DFT results

Al₄CuAg₂Ir (No. 156) | vdW-DF3-opt2 | formation energy from the elements: -0.28 eV atom⁻¹
In₄BP₂Sb₃ (No. 160) | HSE06 | formation energy from the elements: -0.01 eV atom⁻¹
Sc2Ga2AlAs5 (I-4m2) | PBEsol | formation energy from the elements: -0.48 eV atom⁻¹
Al₃IrTi₂ (No. 166) | LDA (remark: doubtful: it includes the strain energy of another functional's geometry) | formation energy from the elements: -0.59 eV atom⁻¹
Mg5ZnO6 (P4/mmm) | revTPSS (remark: doubtful: it includes the strain energy of another functional's geometry) | formation energy from the elements: -2.56 eV atom⁻¹
HgPb₄STe₄ (No. 160) | HSE06 (remark: doubtful: it includes the strain energy of another functional's geometry) | formation energy from the elements: -0.37 eV atom⁻¹
GaIn₃P₂Sb₂ (No. 25) | r²SCAN | formation energy from the elements: -0.26 eV atom⁻¹
InGa5Sb6 (P3m1) | PBEsol | formation energy from the elements: -0.09 eV atom⁻¹
Mg₂CaSeS₂ (No. 71) | SCAN+rVV10 | formation energy from the elements: -1.86 eV atom⁻¹
Ir₆RuHf (No. 123) | HSE06 | formation energy from the elements: -0.41 eV atom⁻¹
MgY2In (Fm-3m) | PET-OMAD-S (machine-learned potential) | formation energy from the elements: -0.37 eV atom⁻¹
NbAl5 (Amm2) | HSE06 | formation energy from the elements: -0.16 eV atom⁻¹
InB₃Sb₄ (No. 8) | OFR2 | formation energy from the elements: 0.37 eV atom⁻¹
AlLuCl₆ (No. 5) | r2SCAN+D3(BJ) | formation energy from the elements: -2.21 eV atom⁻¹
CmNi₂ (No. 227) | optPBE-vdW (remark: not the ground state) | formation energy from the elements: -0.45 eV atom⁻¹
Sc3O (P6322) | LDA (remark: doubtful: it includes the strain energy of another functional's geometry) | formation energy from the elements: -1.65 eV atom⁻¹
LuBi2O4Cl (P4/mmm) | MACE-MPA-0 (machine-learned potential) | formation energy from the elements: -2.22 eV atom⁻¹
AuCaBa₂ (No. 38) | r2SCAN+SOC | formation energy from the elements: -0.36 eV atom⁻¹
Ru₂CaAs₂ (No. 139) | PET-OMat-S (machine-learned potential) | formation energy from the elements: -0.62 eV atom⁻¹
YTaC2 (R-3m) | r2SCAN+SOC | formation energy from the elements: -0.69 eV atom⁻¹
InNiLa₂C (No. 123) | r²SCAN | formation energy from the elements: -0.37 eV atom⁻¹
Ga₂Cu₂O₅ (No. 160) | r2SCAN+D3(BJ) | formation energy from the elements: -1.33 eV atom⁻¹
Al₃Ti₆CN₂ (No. 12) | r²SCAN | formation energy from the elements: -1.09 eV atom⁻¹
TiNbCu2 (P4/mmm) | AM05 | formation energy from the elements: 0.02 eV atom⁻¹